First-principles data

| Crystal | Symmetry | Method | ρ [g/cm^3] | E_hull (compound itself excluded from the hull) [meV per atom] | Atomisation energy per atom [eV/atom] | Density of states at the Fermi energy [per eV per atom] |
|---|---|---|---|---|---|---|
| La5CoGa2 | Pbam | DFT-r2SCAN | 6.40 | 25 | 4.13 | 0.81 |